{"compound": "reaction Mo(CH2CHCH2)Cp(CO)2* → Mo(CH2CHCH2)Cp(CO)* + CO* on Mo(110) precovered with 4.6 O per nm²", "system": "supercell area of 1.75 nm²", "method": "rev-vdW-DF2", "Mo-C bond length in the transition state (breaking bond) [Å]": 2.76, "magnitude of the imaginary frequency at the transition state in the rigid-slab approximation [cm⁻¹]": 48, "Bader charge on the adsorbate in the transition state (net) [e]": -2.57, "ZPE correction to Ea,fwd [eV]": -0.03}